A thin film exposing the (001) face of SrPd₄Bi₂ (thickness t ≈ 11 Å (ordered-cell indices)) was studied in DFT (r2SCAN), where its density of electronic states g(E) within roughly 0.2 eV on either side of the Fermi level equals 0.615 states/eV per atom.

A neutral Ga-site vacancy (site 2 of 2) in ordered In₀.₅Ga₀.₅As [I-42m, tetragonal] (calculated in a cell of 32 atoms) was studied in r²SCAN+D3(BJ), where its calculated largest gap near E_F equals 0.477 eV and its calculated highest occupied to lowest unoccupied eigenvalue gap equals 0.000 eV. Experiment gives In0.5Ga0.5As (alloy, F-43m) a band gap of 0.72 eV (polycrystal, 300 K, direct, n = 5e16 to 2.5e18 cm-3, photoconductivity).

Within r²SCAN+D3(BJ), a neutral Cl-site vacancy (site 2 of 2) in LaHCl₂ [R3m, rhombohedral] (28-site supercell, all Δμ = 0 relative to the elemental phases) (remark: doubtful: it includes the strain energy of another functional's geometry) is found to have a defect formation enthalpy ΔH_f of 4.61 eV.

Within DFT (r2SCAN), the (1 1 0) face of MnFe₃PtPd [Pmm2, orthorhombic] (8.5 Å slab) is found to have a mean NN distance of 2.574 Å, a film thickness t from the outermost nuclear positions of 7.037 Å and a shortest nearest-neighbor distance of 2.513 Å.

Within DFT (PBEsol), a neutral Pt vacancy in RhPtGe [F-43m] (24-atom cell) is found to have a density of electronic states g(E) within roughly 0.4 eV on either side of the Fermi level of 0.404 states/eV per atom.

Within DFT (PBEsol), the (11-20) face of Cs₅CuSb₂ [R-3m, rhombohedral] (15.9 Å slab) is found to have a calculated smallest direct gap of 0.420 eV.

Within DFT (r2SCAN), Se substituting for P (site 1 of 2) in SrP [P-62m, hexagonal] (1 in every 18 substituted) is found to have a calculated largest gap near E_F of 0.389 eV and a calculated highest occupied to lowest unoccupied eigenvalue gap of 0.000 eV.

Within hybrid DFT (HSE06), a thin film exposing the (110) face of MnNi₃Ga (thickness t ≈ 8 Å (ordered-cell indices)) is found to have a magnetic moment per atom of 1.16 μ_B/atom.

Within HSE12s, the (1 1 0) face of YMoN₃ [Pmc2₁, orthorhombic] (12.1 Å slab) is found to have a calculated bandgap of 2.33 eV.

Within BEEF-vdW, the (1 1 0) face of TaRu₂In [Fm-3m, cubic] (4.5 Å slab) (remark: doubtful) is found to have a density of electronic states g(E) within roughly 0.2 eV on either side of the Fermi level of 1.052 states/eV per atom.

The (110) surface of Mn2Sn3O8 [C2/m] (10.5 Å film) was studied in HSE12s (remark: doubtful: this k-mesh is coarse for a metal), where its E_vac − E_VBM equals 7.36 eV.

Within r²SCAN+rVV10, Rh substituting for Ag in alpha′-Ag₃In [Pm-3m, cubic] (1 in every 24 substituted) is found to have a substitutional energy of -0.24 eV.